DFT results

According to Stillinger-Weber (force field), trigonal ordered Hg0.25Zn0.75Se0.5Te0.5 (P3m1, #156) has a K0 of 63 GPa.